Calculated properties

Compound; Space group; System; Theory; Result
ordered CoGa0.8Al0.2; P4/mmm; -; DFT-PBEsol; "elastic constant C33 264.9 GPa; elastic constant C44 128.6 GPa; Poisson's ratio (Hill average) 0.313; longitudinal speed of sound in a polycrystal 5.992 km/s; transverse speed of sound in a polycrystal 3.123 km/s; elastic Debye temperature 462.2 K"
Cl6KLiMn; P312; -; r2SCAN+rVV10; largest spin moment on one atom 2.994 μB
ordered Ga0.5Al0.5As(11-20) surface; P-3m1; 11.2 Å film; SCAN+rVV10; density of states within about 0.2 eV of the Fermi level 0.283 states/eV per atom
AgPd(11-20) surface; P-6m2; 4.2 Å film; DFT-r2SCAN; surface energy 1.45 J/m2